First-principles data

amorphous In-Ga-Zn-O (In:Ga:Zn = 1:4:1), O atom (bonded to 2 Ga and 1 Zn; 3.61 Å from the defect) at an O vacancy holding one H (charge +1; as H on metal; the missing O was bonded to 3 Ga and 1 Zn; nearest metals Ga at 1.8 Å, Ga at 2.0 Å, Ga at 2.4 Å, Zn at 2.6 Å and Ga at 3.6 Å) by DFT-r2SCAN (remark: such values missed their lab check; a learned potential made the glass) → ¹⁷O C_Q -4.48 MHz, η_Q 0.85
amorphous Ga-Zn oxide (Ga:Zn = 1:1), O atom (bonded to 3 Ga and 1 Zn; 3.72 Å from the defect) at an O vacancy holding two H (charge +2; as one H on metal and a hydroxyl; the missing O was bonded to 2 Ga and 1 Zn; nearest metals Ga at 1.7 Å, Ga at 1.9 Å, Zn at 2.3 Å, Zn at 2.7 Å and Ga at 3.4 Å) by LAK on r2SCAN geometries (remark: such values missed their lab check; a learned potential made the glass) → ¹⁷O C_Q 3.79 MHz
amorphous In-Ga-Zn-O (In:Ga:Zn = 2:3:1), O atom (bonded to 2 In and 1 Ga; 3.04 Å from the defect) at an O vacancy holding two H (charge +2; as one H on metal and a hydroxyl; the missing O was bonded to 1 In and 2 Ga; nearest metals Ga at 1.9 Å, In at 1.9 Å, Ga at 3.1 Å, Ga at 3.2 Å and Ga at 3.6 Å) by DFT-r2SCAN (remark: such values missed their lab check; a learned potential made the glass; includes a lasting rearrangement of the glass) → ¹⁷O C_Q 4.56 MHz, η_Q 0.50
amorphous In-Ga-O with In:Ga = 2:1, O atom (bonded to 2 In and 1 Ga; 3.00 Å from the defect) at an O vacancy (charge 0; the missing O was bonded to 2 In and 1 Ga; nearest metals Ga at 1.6 Å, In at 1.9 Å, In at 2.6 Å, Ga at 3.1 Å and In at 3.6 Å) by DFT-r2SCAN (remark: such values missed their lab check; a learned potential made the glass) → ¹⁷O C_Q 5.74 MHz, η_Q 0.51